First-principles data

When SnSi4C5 in I-4m2 is calculated with GFN1-xTB (tight binding), the lowest Γ-point phonon frequency excluding acoustic modes (imaginary reported as negative) is 119.6 cm-1.
Experimentally, unstrained LiF (phase not stated) has an electronic permittivity of 1.96 (4 K). We ran DFT (PBEsol) on wurtzite lithium fluoride in P6₃mc (+2% biaxial strain in the (11-20) plane) and found that its lowest Γ-point phonon frequency excluding acoustic modes (imaginary reported as negative) is 135.8 cm-1 and its ⟨ε∞⟩ is 1.897.
We ran MACE-MPA-0 (machine-learned potential) on KLaSn₂O₆ in Pmm2 and found that its lowest Γ-point phonon frequency excluding acoustic modes (imaginary reported as negative) is 48.62 cm-1.
When ZrTiN₂ in P4/mmm (+0.5% uniaxial strain along [001]) is calculated with DFT (PBE), the lowest Γ-point phonon frequency excluding acoustic modes (imaginary reported as negative) is 218.1 cm-1.
We ran MACE-MPA-0 (machine-learned potential) on Cu₄In₃AlO₈ in P2/m and found that its lowest Γ-point phonon frequency excluding acoustic modes (imaginary reported as negative) is 39.39 cm-1.
When Ag₂PdH₄ in I4/mmm is calculated with DFT (PBEsol), the lowest Γ-point phonon frequency excluding acoustic modes (imaginary reported as negative) is -349.6 cm-1.
We ran DFT-LDA on zinc blende mercury selenide (+2.4% biaxial strain in the (001) plane) (remark: doubtful: differences from other cells or methods may come from unequal k-meshes, smearings or other settings) and found that its lowest Γ-point phonon frequency excluding acoustic modes (imaginary reported as negative) is 127.0 cm-1.
We ran PET-OMAD-S (machine-learned potential) on alpha-cristobalite germanium dioxide in P4₁2₁2 and found that its lowest Γ-point phonon frequency excluding acoustic modes (imaginary reported as negative) is 66.26 cm-1.
When rutile titanium dioxide (-3% biaxial strain in the (100) plane) is calculated with GFN1-xTB (tight binding), the lowest Γ-point phonon frequency excluding acoustic modes (imaginary reported as negative) is -99.15 cm-1.
We ran DFT (PBE) on CdZnTe2 in Pmc21 and found that its lowest Γ-point phonon frequency excluding acoustic modes (imaginary reported as negative) is 32.01 cm-1.
When CoAg₂Cu₅ in P3m1 is calculated with EAM (force field), the lowest Γ-point phonon frequency excluding acoustic modes (imaginary reported as negative) is 29.09 cm-1.
We ran DFT (PBEsol) on orthorhombic ruthenium diboride (-1% uniaxial strain along [001]) and found that its lowest Γ-point phonon frequency excluding acoustic modes (imaginary reported as negative) is 139.5 cm-1.
When hexagonal delafossite ScCuO₂ (+2.4% biaxial strain in the (10-10) plane, other dimensions held) is calculated with rigid-ion Morse (force field), the lowest Γ-point phonon frequency excluding acoustic modes (imaginary reported as negative) is 35.17 cm-1.
When Pt₃Pd₃Sb₂ in I-4m2 is calculated with MACE-MPA-0 (machine-learned potential), the lowest Γ-point phonon frequency excluding acoustic modes (imaginary reported as negative) is 44.44 cm-1.
We ran PET-OMat-S (machine-learned potential) on a sheet of InSe (+2% biaxial strain in its plane) and found that its lowest Γ-point phonon frequency excluding acoustic modes (imaginary reported as negative) is 35.54 cm-1.
Measurements on PbTiO3 (P4mm) find an electronic permittivity of 6.25. Measurements on PbTiO3 (tetragonal, P4mm) find a refractive index of 2.75 (at 589 nm). We ran DFT (PBE) on lead titanate in R3m and found that its lowest Γ-point phonon frequency excluding acoustic modes (imaginary reported as negative) is 60.71 cm-1, its ⟨ε∞⟩ is 7.182, its polarization-averaged long-wavelength refractive index is 2.680 and its optical anisotropy Δn (ne − no) is -0.208.